DFT results

* MgAu6In (P-6m2), neutral nitrogen interstitial (N_{i}), 24-atom cell: DFT-r2SCAN DOS within ~0.4 eV of E_F 0.272 states/eV per atom
* Al2Mo4W (R3m): DFT (LDA) DOS within ~0.4 eV of E_F 0.822 states/eV per atom
* FeCo2SiGe (Pmma): DFT-r2SCAN DOS within ~0.4 eV of E_F 0.620 states/eV per atom, spin polarization near E_F -27.01 %, maximum site-projected spin moment 2.577 Bohr magnetons
* Mg2Sc6CO (Fm-3m): vdW-DF3-opt1 DOS within ~0.4 eV of E_F 0.945 states/eV per atom
* Ca2Cu3Zn (P63/mmc): DFT-PBEsol DOS within ~0.4 eV of E_F 0.548 states/eV per atom, Voigt–Reuss–Hill shear modulus 32.58 GPa, polycrystalline Young's modulus (Hill) 84.30 GPa, elastic stiffness c11 112.4 GPa, elastic stiffness c12 42.62 GPa, elastic stiffness c13 45.31 GPa
* FeCo2NiB4 (Pm): r²SCAN+rVV10 DOS within ~0.4 eV of E_F 0.332 states/eV per atom
* Ba2Pd6SnP (R-3m), neutral barium vacancy (VBa), 30-atom cell: DFT-HSE06 (remark: doubtful: the average over energy may be far from the value at the Fermi level itself, and can even change the other way) DOS within ~0.4 eV of E_F 0.255 states/eV per atom
* Ti5NbC3N3 (P3m1), neutral titanium vacancy (VTi) (site 4 of 5), 48-atom cell: HISS DOS within ~0.4 eV of E_F 0.236 states/eV per atom
* Ta2Pt2SiGe (Pm): DFT-HSE06 DOS within ~0.4 eV of E_F 0.253 states/eV per atom, Voigt–Reuss–Hill shear modulus 90.05 GPa, polycrystalline Young's modulus (Hill) 236.3 GPa, TaPtGe–TaPtSi mixing energy (P21/m endmembers as reference) 8.106 meV per atom, Poisson's ratio (Voigt–Reuss–Hill average) 0.312, polycrystalline longitudinal sound velocity 4.681 km s⁻¹
* La3YIn4 (P4/mmm), Zn substituting for In (8-fold site), 1 in 16: DFT-r2SCAN DOS within ~0.4 eV of E_F 0.623 states/eV per atom
* Ca2Pd3AgSb4 (P-4m2): HSEsol DOS within ~0.4 eV of E_F 0.328 states/eV per atom
* Zr5Al2Sb (Fmmm), neutral aluminum vacancy (VAl), 32-atom cell: DFT (LDA) (remark: doubtful: the average over energy may be far from the value at the Fermi level itself, and can even change the other way) DOS within ~0.4 eV of E_F 1.104 states/eV per atom